rev-vdW-DF2 gives Cl substituting for Al at the coincidence interface of Al3Sc(111) with two sheets of graphene (one solute atom per 0.87 nm², matched at 3:16 surface cells, rotated by 30°, graphene strained by 1.8% and 1.8%) (remark: the same calculation in r2SCAN missed its lab check; an idealized interface, with no sites tried inside the graphene) a Rice-Wang change in the work of separation per solute atom (negative if embrittling) (solute on the Al3Sc fracture surface) of -0.60 eV.
transition-state theory on r2SCAN+rVV10 gives HfCl4 adsorbed on a full inhibitor layer of butylphosphonic acid (bound by BuPO3H2 + OH* → PC4H10O3* + H2O; 5.4 per nm²), less one molecule per cell, on a-Al2O3 slab with 7.2 surface OH per nm² (1.11 nm² cell, gas at 10 Pa) (remark: not checked against measurements; it binds more strongly between the inhibitors; one patch of a glass that a learned potential made; rates may be too high at low temperature; the reference layer relaxed to a lower form; the slab has a lower form; with estimated vibrations) a log10 of the equilibrium fractional coverage by the intact molecule, ignoring reactions (250 °C) of -5.1.
dielectric-dependent range-separated hybrid r2SCAN predicts that an adatom of O on free-standing monolayer PdSe2 (pentagonal) (remark: a charge is only barely stable; such values missed their lab check) has a transition level above valence band (0/-1) of 2.72 eV, a transition level below conduction band (0/-1) of 0.08 eV and a transition level relative to the vacuum level (0/-1) of -3.58 eV.
HSE06 (partly with r2SCAN force constants) + T-matrix and Boltzmann transport gives a Hf_C center in carbon (C) in Fd-3m (neutral) (remark: the same calculation in r2SCAN missed its lab check; from a small supercell, whose images affect the defect strongly) a lattice thermal conductivity at 300 K (1e17 defects/cm³) of 2560 W/(m K), a lattice thermal conductivity at 300 K (1e18 defects/cm³) of 2270 W/(m K), a lattice thermal conductivity at 300 K (1e19 defects/cm³) of 1360 W/(m K) and a lattice thermal conductivity at 300 K (1e20 defects/cm³) of 376 W/(m K).
ωB97M-V/SMD//B3LYP-D4 with 12 explicit outer waters predicts that the aqueous [Cu(HO2)2(H2O)3] complex (square pyramidal, doublet, ligand bound by 2 O, protonated at O ×2; ligand, in any protonation state: peroxide) has a total intrinsic atomic orbital charge on the outer waters of 0.02 e.
transition-state theory on HSE06-D3(BJ)//r2SCAN+rVV10 gives the ligand transfer F* + Si(CH3)4 → CH3* + SiF(CH3)3, which hands CH3 to the added Al atom (originally bonded to 5 F) on α-AlF3(01-12) with a single AlF3 ad-unit (1.92 nm² cell) (remark: r2SCAN+rVV10 missed its lab check on barriers; a higher saddle may lie on the way; the barrier may be largely the molecule's release from another site) a log10 of the rate constant of crossing the barrier in s⁻¹ (from the adsorbed state, 150 °C) of -4.8, a log10 of the rate constant of crossing the barrier in s⁻¹ (from the adsorbed state, 250 °C) of -1.3 and a log10 of the rate constant of crossing the barrier in s⁻¹ (from the adsorbed state, 350 °C) of 1.1.
RPBE ΔSCF on r2SCAN+rVV10 geometries gives a Cl atom (bonded to 2 Ni and Al of the surface) of reacted ClF3 (split into Cl (on Al and Ni) and 3 × F (on Al)) on bare NiAl(110) (coverage 1.08 per nm²) (remark: its lab check passed, but had no case like this; other products may be lower) a core-level Cl 2p3/2 binding energy (from the Fermi level, calibrated to one measured line) of 199.02 eV.
DFT-r2SCAN gives an O atom (bonded to 2 In, 1 Ga and 1 Zn; to 1 In, 1 Ga and 1 Zn without the defect; 2.36 Å from the defect) at interstitial H (charge +1; as a hydroxyl; nearest metals Zn at 2.5 Å, Ga at 2.5 Å, In at 2.6 Å, In at 2.8 Å and In at 2.9 Å) in amorphous indium gallium zinc oxide with an atomic ratio of In:Ga:Zn = 3:1:2 (remark: such values missed their lab check; a learned potential made the glass) a quadrupole coupling C_Q of ¹⁷O of 2.57 MHz and a field-gradient asymmetry η of 0.41.
ωB97M-V without VV10//ωB97X-D3(BJ) predicts that gaseous Ag(MeCp) (name: (methylcyclopentadienyl)silver) has a dipole moment of 4.22 D.
ωB97M-V//ωB97X-D3(BJ) predicts that the gas-phase abstraction Ru(EtCp)(dmpd) + CH3 → Ru(cyclo[C(CH2CH2)CHCHCHCH])(dmpd) + CH4 (dmpd: 2,4-dimethylpentadienyl) (remark: this method missed its lab check on activation energies) has an activation enthalpy at 298 K (from separated reactants, doublet path) of 53.0 kJ/mol.
RPBE on rescaled r2SCAN geometries predicts that a suspended 0.46 nm diameter [10-10]-oriented nanowire of tantalum mononitride (TaN) in P-6m2 (8 atoms per repeat, as Ta4N4) (remark: this method missed its lab check on elements' work functions; partly reconstructed from the ideal cut; counted from a Fermi level inside its gap) has a work function of 3.95 eV.
HSE06-D3(BJ)//r2SCAN+rVV10 predicts that the reaction O-H* + HfCl4 → O-HfCl3* + HCl at a full inhibitor layer of butanethiol (bound by BuSH + OH* → C4H9S* + H2O; 3.3 per nm²), less one molecule per cell, on a-HfO2 slab with 6.7 surface OH per nm² (1.19 nm² cell) (remark: not checked against measurements; one patch of a glass that a learned potential made; the separated products may be too high) has a reaction energy (from the separated reactants to the separated products) of -0.80 eV.
ωB97M-V//ωB97X-D3(BJ) predicts that the gas-phase dissociation MoCpCl(CO)2⁻ → MoCp(CO)2 + Cl⁻ (remark: not checked against measurements) has a dissociation energy at 0 K of 2.49 eV.
LC-ωPBE-D3(BJ)/SMD//B3LYP-D4 gives the breaking of the Ge–F bond in Ge(OH)3-F by aqueous OH⁻ (3 further explicit waters, etchant at 1 mol/L, an alternative to the lowest path found, associative path) (remark: this method missed its lab check) a Gibbs energy barrier at 25 °C (largest rise from the reactants or any minimum reached first) of 27.8 kJ/mol.
B2GP-PLYP-D3(BJ)//ωB97X-D3(BJ) predicts that dissociative electron capture by TaCl4(OSiH3) in the gas phase giving TaCl4 + SiH3O⁻ (remark: not checked against measurements) has a thermochemical threshold energy at 0 K of 1.74 eV.
HSE06-D3(BJ)//r2SCAN+rVV10 predicts that the reaction AsH3(g) + H* → AsH2* + H2(g) (exchange with a surface group; the molecule's H atom bonds to the surface group's H atom, and the rest of the molecule stays on the surface) at a surface P atom on InP(001) 2×2 surface under H coverage (one H on each dimer, 1.39 nm² cell) (remark: not checked against measurements) has an activation barrier (from the adsorbed state) of 1.59 eV, a transition-state energy (relative to the separated reactants) of 1.10 eV, a reverse barrier (from the adsorbed products) of 0.88 eV and an overall barrier (largest rise from any state to a later one, desorption included) of 1.59 eV.
RPBE-D3//r2SCAN+rVV10 gives tricarbonyl(2,3-dimethylbutadiene)ruthenium adsorbed on hydroxylated anatase TiO2(001), with 4.7 terminal OH per nm² (coverage 0.78 per nm², intact) (remark: not checked against measurements; the real surface's reconstruction is left out) an adsorption energy (negative if bound) of -0.76 eV.
transition-state theory on optB88-vdW//r2SCAN+rVV10 gives the reaction RuCp2 → C10H9Ru* + H* (by C-H scission; RuCp2 = bis(cyclopentadienyl)ruthenium) at a full inhibitor layer of butylphosphonic acid (bound by BuPO3H2 → PC4H10O3* + ½ H2; 5.7 per nm²) on clean Ru(0001) (1.57 nm² cell, gas at 10 Pa) (remark: not checked against measurements; a structure isn't fully relaxed; an inhibitor lifts off the surface, over an unknown barrier; from a constrained structure, not a true saddle; includes a rearrangement of the surface; the final products' energy is unknown; the inhibitors move aside, over an unknown barrier; the reference layer relaxed to a lower form; with estimated vibrations) a log10 of the net rate per site in s⁻¹, ignoring competing reactions (150 °C) of -51.5, a log10 of the net rate per site in s⁻¹, ignoring competing reactions (250 °C) of -41.7 and a log10 of the net rate per site in s⁻¹, ignoring competing reactions (350 °C) of -35.1.
r2SCAN on r2SCAN+rVV10 geometries gives an F atom (bonded to 2 W of the surface; one of 2 alike) of reacted XeF2 (split into Xe (on W) and 2 × F (on W)) on clean W(110) (coverage 0.88 per nm²) (remark: other products may be lower) a Bader charge of F (ground state) of -0.72 e, a Bader charge of F (with the core hole, counting its charge) of -0.06 e and an adsorbate's gain of Bader electrons with the core hole (which overstates the charge transfer) of 0.35.
DFT-HSE06 gives Hf0.5Zr0.5O2 in the monoclinic P21/c phase with cation-site fractions of 12.5% Al and 6.25% Ge and a compensating O-site vacancy fraction of 3.12% (stress-free, one quasi-random Hf13Zr13Al4Ge2O62 cell) a mean static permittivity (at fixed strain) of 17.7, a lowest principal static permittivity (at fixed strain) of 16.1, a middle principal static permittivity (at fixed strain) of 18.3 and a highest principal static permittivity (at fixed strain) of 18.9.
PBE0-D3(BJ) predicts that the gas-phase reaction SnH3Et → SnH2 + C2H6 (remark: not checked against measurements) has a reaction enthalpy at 298 K of 56.6 kJ/mol and a reaction entropy at 298 K and 1 bar of 133 J/(mol K).
DFT-r2SCAN gives an O atom (bonded to 2 Ga and 1 Zn; 3.66 Å from the defect) at an O vacancy (charge 0; the missing O was bonded to 1 In, 1 Ga and 2 Zn; nearest metals Ga at 1.5 Å, Zn at 1.5 Å, Zn at 2.3 Å, In at 2.7 Å and Ga at 3.4 Å) in amorphous In-Ga-Zn oxide (In:Ga:Zn = 1:3:2) (remark: such values missed their lab check; a learned potential made the glass) a quadrupole coupling C_Q of ¹⁷O of 4.39 MHz and a field-gradient asymmetry η of 0.18.
HSE06//r2SCAN+rVV10 predicts that Si0.5Ge0.5(100)-(2×1), initially with one H on each dimer atom, in which 3.3 H per nm² have been swapped for I (1.23 nm² cell) (remark: one random arrangement of the alloy; r2SCAN+rVV10 missed its lab check on level shifts) has a highest occupied level of the slab's upper half (relative to vacuum) of -6.05 eV and a lowest unoccupied level of the slab's upper half (relative to vacuum) of -4.25 eV.
r2SCAN+rVV10 predicts that a periodic (001) heterostructure of alternating SrTiO3 and CaZrO3 perovskite layers (1 and 1 cation planes in turn, stress-free, space group Pc, pseudocubic axes a ≤ b) (remark: not checked against measurements) has a lattice constant a of 3.971 Å, a lattice constant b of 3.971 Å, a lattice constant c of 3.953 Å, a volume per formula unit of 62.34 Å³, a mean bond angle at the anions that join octahedra of 154.9 degrees and a largest deviation of a cell angle from 90° of 0.6 degrees.
r2SCAN+rVV10 on rescaled rev-vdW-DF2 geometries gives outward diffusion of N at the Cu(111) surface (2.0 N atoms/nm², from its most stable site 2.15 to 4.3 Å deep to that up to 2.15 Å deep) an overall barrier (without zero-point energy) of 1.60 eV.
r2SCAN+rVV10 predicts that a metal-ferroelectric-metal stack of (001)-oriented P4mm BaTiO3 and Pt(001) electrodes at zero bias (17 cation planes thick, ending in TiO2, at -3% biaxial strain, fcc Pt strained to fit the film, abrupt single-domain model) (remark: not checked against measurements; a band edge is near the Fermi level in r2SCAN+rVV10, so carriers may spill into the film) has an out-of-plane zero-field polarization of the structure in the film's middle of 48.7 μC/cm² and an electric displacement field in the film's middle of 47.9 μC/cm².
r2SCAN+rVV10 with HSE06 band edges predicts that an O_i center in cristobalite-like germanium diselenide in I-42d (with the pure elements as reservoirs) (remark: a lower state may be missing; the guest may have taken a host atom's site; not checked against measurements) has a formation energy with Fermi level in mid gap of -0.80 eV and a most stable charge with Fermi level in mid gap of 0.00 e.
DFT-r2SCAN gives an In atom (bonded to 5 O; 3.07 Å from the defect) at interstitial H (charge -1; as a hydroxyl; nearest metals In at 2.5 Å, Zn at 2.7 Å, In at 2.8 Å, In at 2.8 Å and In at 3.1 Å) in amorphous indium gallium zinc oxide with an atomic ratio of In:Ga:Zn = 2:1:3 (remark: such values missed their lab check, which had only other elements; a learned potential made the glass; it may ionize in a larger cell; metals trap two of the electrons, and in HSE06 such forms are almost never as stable as charge +1; includes a lasting rearrangement of the glass; the sign means little, as η is near 1) a quadrupole coupling C_Q of ¹¹⁵In of -274 MHz and a field-gradient asymmetry η of 0.94.
DD-RSH-CAM predicts that a Ni_Ga center in Al7GaN8 in Cm (an ordered alloy) has a distance from the Ni atom to its nearest neighbour, N (charge +1) of 1.88 Å, a displacement of the Ni atom from the lattice site (charge +1) of 0.10 Å, a distance from the Ni atom to its nearest neighbour, N (charge 0) of 1.92 Å, a displacement of the Ni atom from the lattice site (charge 0) of 0.01 Å, a distance from the Ni atom to its nearest neighbour, N (charge -1) of 2.02 Å and a displacement of the Ni atom from the lattice site (charge -1) of 0.03 Å.
LAK on r2SCAN geometries gives SnO2 (P42/mnm) with Ce on 3.12% of the Sn sites (8.6×10²⁰ cm⁻³) (periodic array of neutral dopants, at the undoped r2SCAN lattice, no spin-orbit coupling) (remark: not checked against measurements) a mean energy of the second-lowest Ce f level in the conduction band (above the valence band edge) of 3.03 eV, a bottom of the second-lowest Ce f level in the conduction band (above the valence band edge) of 2.77 eV, a top of the second-lowest Ce f level in the conduction band (above the valence band edge) of 3.53 eV, a filling of the second-lowest Ce f level in the conduction band of 0.0 % and a share on Ce of the second-lowest Ce f level in the conduction band of 91 %.
DD-PBE0 on HSE06 geometries gives a V_Ga-N_O pair in β-gallia in C2/m (charge +3, spin 1/2, on the Ga site with 4 O at a mean 1.84 Å and the O site with 3 Ga at a mean 1.91 Å, about Cs symmetry, nucleus: Ga with 4 O at 1.83 to 1.86 Å, 5.49 Å from the atom with the most spin) (remark: the isotropic part lacks core polarization) an isotropic ⁶⁹Ga hyperfine coupling a of 7.83 MHz and an axial ⁶⁹Ga hyperfine coupling b (A∥ = a + 2b) of 0.46 MHz.
r2SCAN+rVV10 predicts that perovskite-structured SrTiO3 ((110) film at -0.5% biaxial strain, space group Cm, pseudocubic axes a ≤ b) (remark: not checked against measurements; its symmetry isn't settled) has a lattice constant a of 3.894 Å, a lattice constant b of 3.896 Å, a lattice constant c of 3.878 Å, a volume per formula unit of 58.82 Å³, a mean bond angle at the anions that join octahedra of 172.9 degrees and a largest deviation of a cell angle from 90° of 0.5 degrees.